First-principles data

Within r2SCAN+rVV10, perovskite SrHfO3 with 1 Sc for Hf and 1 Ta for Hf in 8 formula units (lowest arrangement found, stress-free, space group P-1, pseudocubic axes a ≤ b ≤ c) (remark: not checked against measurements) is found to have a lattice constant a of 4.061 Å, a lattice constant b of 4.063 Å, a lattice constant c of 4.064 Å, a volume per formula unit of 67.06 Å³, a mean bond angle at the anions that join octahedra of 158.3 degrees and a largest deviation of a cell angle from 90° of 0.2 degrees.

Within DFT (LDA), wurtzite Al0.75Sc0.25N with Zr on 6.25% of the cation sites and compensating vacancies on 2.08% of the cation sites ((0001) film at 0% biaxial strain, one quasi-random Al32Sc12Zr3N48 cell) (remark: not checked against measurements) is found to have a lattice constant a of 3.260 Å and a lattice constant c of 4.857 Å.